{"compound": "hexagonal ScZn2", "space_group": "P63/mmc, hexagonal", "system": "Mg_Zn (6-fold site), 1 in 24", "method": "AM05", "remark": "doubtful: it includes the strain energy of another functional's geometry", "substitution energy [eV]": 0.72}
{"compound": "orthorhombic La5Ru2Sn", "space_group": "Fmmm, orthorhombic", "system": "Zr_La (4-fold site), 1 in 20", "method": "HSE06", "density of states within about 0.4 eV of the Fermi level [states/eV per atom]": 0.764}
{"compound": "monoclinic K2CdCl4(100) surface", "space_group": "C2/m, monoclinic", "system": "17.2 Å film", "method": "optB88-vdW", "electron affinity [eV]": 2.68}
{"compound": "monoclinic LaRuSn", "space_group": "C2/m, monoclinic", "system": "V_La×, 36-atom cell", "method": "r2SCAN", "mean outward shift of the defect site's first shell of neighbours [Å]": 0.223, "largest shift of a host atom [Å]": 0.371}
{"compound": "rhombohedral Sr2AuN(11-20) surface", "space_group": "R3m, rhombohedral", "system": "3.8 Å film", "method": "HSE06", "ionization energy [eV]": 3.18}
{"compound": "orthorhombic ordered HfSn0.5Si0.5O4", "space_group": "Imm2, orthorhombic", "method": "TASK", "hole mass (harmonic mean over directions) [m_e]": 1.535}
{"compound": "RuPd5GeSi2", "space_group": "Amm2", "method": "PET-OMAD-S (machine-learned potential)", "energy of formation [eV/atom]": -0.58}
{"compound": "rhombohedral SrMoF6", "space_group": "R-3, rhombohedral", "system": "O_F, 16.7% O", "method": "PBEsol", "density of states within about 0.4 eV of the Fermi level [states/eV per atom]": 0.064, "spin polarisation near the Fermi level [%]": 66.64, "net spin moment of the cell [μB]": 1, "largest spin moment on one atom [μB]": 0.508}
{"compound": "orthorhombic Sr4Cu3Ga", "space_group": "Pmm2, orthorhombic", "system": "V_Sr× (next to 6 Cu, 1 Ga and 6 Sr), 32-atom cell, from the pure elements", "method": "vdW-DF2", "remark": "doubtful: it includes the strain energy of another functional's geometry", "defect formation energy [eV]": 1.63}
{"compound": "MgV2Se4", "space_group": "C2/m", "system": "(010) surface, 6.8 Å film", "method": "PBEsol", "mean distance to the nearest neighbour [Å]": 2.402, "distance between the film's outermost nuclei [Å]": 5.806, "shortest distance between two atoms [Å]": 2.343}
{"compound": "rhombohedral Sn3PtS8", "space_group": "R-3m, rhombohedral", "system": "2D sheet, 1 layer", "method": "rev-vdW-DF2", "ionization energy [eV]": 6.61}
{"compound": "HfSnS2Te2", "space_group": "P2/m", "system": "sheet, 2 layers", "method": "LDA", "remark": "doubtful", "work function [eV]": 5.64}
{"compound": "rhombohedral ordered Zr0.375Ti0.625N", "space_group": "R-3m, rhombohedral", "system": "O_N (site 1 of 4), 4.17% O", "method": "LDA", "density of states within about 0.4 eV of the Fermi level [states/eV per atom]": 0.391}
{"compound": "Rb3O4F", "space_group": "I4/mmm", "system": "(100) surface, 4.0 Å film", "method": "r2SCAN", "mean distance to the nearest neighbour [Å]": 1.999, "distance between the film's outermost nuclei [Å]": 2.654, "shortest distance between two atoms [Å]": 1.330}
{"compound": "HgSe", "space_group": "Pnma", "system": "sheet, 3 layers", "method": "HSE06+D3", "cleavage energy [J/m2]": 0.34}
{"compound": "tetragonal ordered Ga0.75Al0.25Sb", "space_group": "P-4m2, tetragonal", "system": "Zn_Ga (site 1 of 2), 1 in 12", "method": "HSE06", "calculated widest gap near the Fermi level [eV]": 0.925, "calculated gap between filled and empty levels [eV]": 0.000}